Simulation summary

Task: estimate the r²SCAN result for H trapped at a vacancy of Mo in MoSi2 in I4/mmm (H next to 1 Si).
Answer: lowest of the three local vibrational mode energies of H (host atoms fixed) 62 meV, ħω_2 of H in the frozen host (ω_1 ≤ ω_2 ≤ ω_3) 62 meV and energy of the highest of the three local vibrational modes of H in a frozen host lattice 233 meV